Simulation summary

Within r²SCAN, the Σ3 (112)[1-10] symmetric tilt CSL boundary in CsCl-type RuAl with Ru substituted by Sn (solute at the most compressed Ru site of the GB, 1 atom per 0.87 nm²) (remark: not checked against measurements; the host has moments that may be an artifact) is found to have an E_seg relative to a substitutional site in bulk RuAl (negative if bound) of 0.43 eV.